Computed values

SnCd2GeAs4 [I-42m] by PBEsol -> compression modulus 57 GPa
V3NbAs4Te4 [C2] by PET-OMat-S (machine-learned potential) -> compression modulus 84 GPa
Au8TaSc [P4/m] by PBEsol -> compression modulus 175 GPa
Cu4AgCo [P4mm] by PBEsol -> compression modulus 164 GPa